First-principles data

- orthorhombic Ba$_3$Ta$_2$O$_7$ [Cmmm]: r2SCAN+rVV10 layer height h from lowest to highest nucleus 8.30 Å, repeat distance per layer in the bulk 13.56 Å, shortest interlayer contact 5.38 Å
- monoclinic CuSe$_2$Cl [P2$_1$/c]: r2SCAN+rVV10 layer height h from lowest to highest nucleus 2.87 Å, repeat distance per layer in the bulk 5.05 Å, shortest interlayer contact 3.33 Å
- trigonal Hf(SeO$_4$)$_2$ [P$\bar{3}$m1]: r2SCAN+rVV10 layer height h from lowest to highest nucleus 6.87 Å, layer strain upon isolation from the bulk 0.0 %, repeat distance per layer in the bulk 6.04 Å, shortest interlayer contact 3.11 Å
- monoclinic PtTe$_2$Se$_2$ [C2/m]: r2SCAN+rVV10 layer height h from lowest to highest nucleus 3.76 Å, repeat distance per layer in the bulk 6.66 Å, shortest interlayer contact 3.86 Å
- AgAlP2S6 [C2]: r2SCAN+rVV10 layer height h from lowest to highest nucleus 3.24 Å, layer strain upon isolation from the bulk 0.0 %, repeat distance per layer in the bulk 6.47 Å, shortest interlayer contact 3.69 Å
- orthorhombic NiCoTe$_2$ [Ibam]: r2SCAN+rVV10 layer height h from lowest to highest nucleus 3.43 Å, repeat distance per layer in the bulk 6.17 Å, shortest interlayer contact 3.82 Å
- Sn2SeS [P21/m]: r2SCAN+rVV10 layer height h from lowest to highest nucleus 2.94 Å, repeat distance per layer in the bulk 5.65 Å, shortest interlayer contact 3.29 Å
- trigonal nickel diselenide [P$\bar{3}$m1]: r2SCAN+rVV10 layer height h from lowest to highest nucleus 2.51 Å, layer strain upon isolation from the bulk -1.9 %, repeat distance per layer in the bulk 4.97 Å, shortest interlayer contact 3.25 Å
- rhombohedral Sr$_2$RuGa [R3m]: r2SCAN+rVV10 layer height h from lowest to highest nucleus 4.04 Å, repeat distance per layer in the bulk 8.18 Å, shortest interlayer contact 4.67 Å
- tetragonal SrRhGe [P4/nmm]: r2SCAN+rVV10 layer height h from lowest to highest nucleus 5.15 Å, layer strain upon isolation from the bulk 0.0 %, repeat distance per layer in the bulk 8.59 Å, shortest interlayer contact 4.42 Å
- RbC4O3SF9 [P21/c]: r2SCAN+rVV10 layer height h from lowest to highest nucleus 16.12 Å, repeat distance per layer in the bulk 16.33 Å, shortest interlayer contact 2.80 Å
- monoclinic chromyl fluoride [P2$_1$/c]: r2SCAN+rVV10 layer height h from lowest to highest nucleus 4.58 Å, repeat distance per layer in the bulk 5.71 Å, shortest interlayer contact 2.88 Å